Calculated properties

With r²SCAN shifted to the HSE06 gap, we obtain for Cs2OsF6 in I4/mmm a calculated onset above band gap of 1.44 eV, an onset of direct absorption at 10 per μm of 7.00 eV, a direct absorption at 589 nm of 0.00 per μm and an efficiency of an ideal solar cell 0.5 μm thick by direct absorption of 0.2 %. Calculations on Tl2AgScCl6 in I4/m with r²SCAN+rVV10 yield a nearest neighbours (Sc–Cl) of 2.47 Å, a nearest neighbours (Ag–Cl) of 2.65 Å and a nearest neighbours (Tl–Cl) of 3.24 Å.